Simulation summary

We ran optB88-vdW//r²SCAN+rVV10 on the reaction O-H* + Ru(PhEt)(Et-chd) → O-Ru(PhEt)(Et-chd·H)* (Ru(PhEt)(Et-chd) = (1-ethyl-1,4-cyclohexadiene)(ethylbenzene)ruthenium) at a full inhibitor layer of acetic acid (bound by AcOH + OH* → C2H3O2* + H2O; 3.4 per nm²) on amorphous SiO2 with 4.1 OH per nm² (1.45 nm² cell) (remark: not checked against measurements; a spectator ligand has slipped on or left its metal; an unconfirmed saddle; one patch of a glass that a learned potential made; the slab has a lower form) and found that its transition-state energy (relative to the separated reactants) is 1.63 eV, its activation barrier (from the adsorbed state) is 2.70 eV and its shift of the transition-state energy by the inhibitor (inhibited less uninhibited surface, each at its best site) is 2.80 eV.
We ran rev-vdW-DF2//r²SCAN+rVV10 on the reaction [C4H9S]* + HfCl4 → Cl* + [C4H9S]HfCl3 at a full inhibitor layer of butanethiol (bound by BuSH → C4H9S* + ½ H2; 5.7 per nm²), less one molecule per cell, on bare Ru(0001) (1.57 nm² cell) (remark: not checked against measurements; from a constrained structure, not a true saddle; the top may be a constrained point on the way into the layer) and found that its transition-state energy (relative to the separated reactants) is 0.99 eV.
We ran r²SCAN+rVV10 on the reaction [C2H3O2]* + HfCp(NMe2)3 → NMe2* + [C2H3O2]Hf(C5H5)(NMe2)2* (HfCp(NMe2)3 = (cyclopentadienyl)tris(dimethylamido)hafnium) at a full inhibitor layer of acetic acid (bound by AcOH → C2H3O2* + ½ H2; 7.4 per nm²) on W (110), bare (simulation cell cross-section 1.48 nm²) (remark: not checked against measurements; from a constrained structure, not a true saddle) and found that its transition-state energy (relative to the separated reactants) is 7.80 eV and its activation barrier (from the adsorbed state) is 8.41 eV.
When the reaction N-H* + Hf(NMe2)4 → N-Hf(NMe2)3* + HNMe2 (Hf(NMe2)4 = tetrakis(dimethylamido)hafnium) at a full inhibitor layer of CF3COOH (bound by CF3COOH + NH2* → C2O2F3* + NH3; 3.4 per nm²) on amorphous Si3N4 with 4.3 NH2 and 4.3 NH per nm² (1.16 nm² cell) is calculated with optB88-vdW//r²SCAN+rVV10 (remark: not checked against measurements; its edge-sharing tetrahedra may be unusually reactive; one patch of a glass that a learned potential made; the slab has a lower form), the transition-state energy (relative to the separated reactants) is 0.38 eV, the activation barrier (from the adsorbed state) is 1.49 eV, the shift of the transition-state energy by the inhibitor (inhibited less uninhibited surface, each at its best site) is 1.32 eV, the reaction energy (from the separated reactants to the adsorbed products) is 0.30 eV and the reaction energy (from the separated reactants to the separated products) is -0.56 eV.